Compound  Symmetry  Case  Theory  Remark  Hole mass (harmonic mean over directions) [m_e]
AlB7N8  Fmm2, no. 42  at 0.5 gigapascals  PBE+D3(BJ)  doubtful  1.294
BiTiLaO6  P312, no. 149  -  DFT-PBE  doubtful  4.356